Computed values

Q: What does rev-vdW-DF2 give for the band of the antisymmetric N-C stretch of CH3 bonded to N (mixed with the rock of CH3 bonded to N; 2 modes per cell) at the reacting site after the step Si-H* + Hf(NMe2)4 → Si-Hf(NMe2)3* + HNMe2 on H-passivated 4H-SiC(0001) with one H per top-layer Si atom (1.0 nm² per periodic cell) (remark: the product may have lower forms)?
A: The harmonic band position averaged over modes with intensities as weights is 1130 cm^-1.

Q: What does r2SCAN ΔSCF on r2SCAN+rVV10 geometries give for a surface Hf atom (bonded to 4 F and 4 O; 2.2 Å below the adsorbate-free surface's top heavy atom) beside intact adsorbed trisilylamine on fluorinated monoclinic HfO<sub>2</sub>(-111) surface (18.3 F/nm²) (areal coverage of 0.76 per square nanometer) (remark: its lab check passed, but had no case like this; the surface is metastable, as it has a lower form; a bond of the surface opens; less sure for a transition metal in a compound)?
A: The XPS chemical shift of Hf 4f7/2 from the substrate component is 1.00 eV, the initial-state term of ΔE<sub>B</sub>(Hf 4f7/2) relative to the substrate line is 0.71 eV and the screening component of the substrate-referenced hafnium 4f7/2 binding-energy shift is 0.29 eV.